Simulation summary

r²SCAN+rVV10 gives antipolar orthorhombic (Pbca) HfO2 with Lu on 6.25% of the cation sites and Nb on 6.25% of the cation sites (stress-free, one quasi-random Hf28Lu2Nb2O64 cell) a CN_eff(O) of 3.4 and a mean bond length at O sites of 2.129 Å.
r²SCAN+rVV10 predicts that In- and Nb-codoped o-HfO₂ (Pca2₁), In at 6.25% and Nb at 6.25% of the cation sublattice (fully relaxed, single Hf₂₈In₂Nb₂O₆₄ SQS) has a CN_eff(O) of 3.4 and a mean bond length at O sites of 2.125 Å.
r²SCAN+rVV10 predicts that wurtzite Zn0.67Mg0.33O with Sc on 4.17% of the cation sites and compensating vacancies on 2.08% of the cation sites (stress-free, one quasi-random Zn29Mg16Sc2O48 cell) has a CN_eff(O) of 3.9 and a mean bond length at O sites of 1.970 Å.
r²SCAN+rVV10 gives polar orthorhombic (Pca21) Hf₀.₅Zr₀.₅O₂ with Ba on 3.12% of the cation sites and compensating vacancies on 1.56% of the O sites (fully relaxed, single Zr₁₆Hf₁₅BaO₆₃ SQS) a CN_eff(O) of 3.3 and a mean bond length at O sites of 2.136 Å.
r²SCAN+rVV10 predicts that monoclinic (P21/c) Hf0.5Zr0.5O2 with La on 6.25% of the cation sites and compensating vacancies on 1.56% of the O sites (clamped to the polar phase's (001) plane at +1% biaxial strain, in its own lowest orientation, one quasi-random Hf15Zr15La2O63 cell) has a CN_eff(O) of 3.4 and a mean bond length at O sites of 2.147 Å.
r²SCAN+rVV10 predicts that non-polar orthorhombic (Pbcn) Hf0.5Zr0.5O2 with Nb on 6.25% of the cation sites and N on 3.12% of the anion sites (stress-free, one quasi-random Hf15Zr15Nb2O62N2 cell) has a CN_eff(O) of 2.9, a mean bond length at O sites of 2.085 Å, a CN_eff(N) of 2.3 and a mean bond length at N sites of 1.967 Å.
r²SCAN+rVV10 predicts that monoclinic (P21/c) Hf0.5Zr0.5O2 with Sr on 3.12% of the cation sites and compensating vacancies on 1.56% of the O sites (clamped to the polar phase's (001) plane at +1% biaxial strain, in its own lowest orientation, one quasi-random Zr16Hf15SrO63 cell) has a CN_eff(O) of 3.4 and a mean bond length at O sites of 2.141 Å.
r²SCAN+rVV10 predicts that Gd- and Nb-codoped o-ZrO₂ (Pca2₁), Gd at 6.25% and Nb at 6.25% of the cation sublattice (fully relaxed, single Zr₂₈Gd₂Nb₂O₆₄ SQS) has a CN_eff(O) of 3.3 and a mean bond length at O sites of 2.142 Å.
r²SCAN+rVV10 predicts that Sr/Mo co-doped tetragonal ZrO₂ (P42/nmc) with 3.12% Sr and 3.12% Mo on the cation sites (fully relaxed, single Zr₃₀SrMoO₆₄ SQS) has a CN_eff(O) of 3.2 and a mean bond length at O sites of 2.133 Å.
r²SCAN+rVV10 gives t-Hf₀.₅Zr₀.₅O₂:Y (P42/nmc) with 12.5% Y on the cation sublattice and 3.12% charge-compensating V_O on the O sublattice (coherent with the (111) plane of the polar phase at 0% biaxial strain, in its own most stable orientation, one SQS supercell (Hf₁₄Zr₁₄Y₄O₆₂)) (remark: the tetragonal cell is distorted, and is tetragonal only on average) a CN_eff(O) of 3.5 and a mean bond length at O sites of 2.163 Å.
r²SCAN+rVV10 predicts that Ge-doped m-Hf₀.₅Zr₀.₅O₂ (space group P21/c), 3.12 cat.% Ge, with uncompensated O vacancies at 1.56% of O sites (fully relaxed, single Zr₁₆Hf₁₅GeO₆₃ SQS) has a CN_eff(O) of 3.4 and a mean bond length at O sites of 2.129 Å.
r²SCAN+rVV10 predicts that ZrO₂ (polar orthorhombic, Pca2_1) co-doped with Al on 6.25% and Gd on 6.25% of cation sites, with charge-compensating vacancies on 3.12% of the O sublattice (fully relaxed, single Zr₂₈Al₂Gd₂O₆₂ SQS) (remark: a more distorted form of the stress-free polar phase is lower) has a CN_eff(O) of 3.2 and a mean bond length at O sites of 2.120 Å.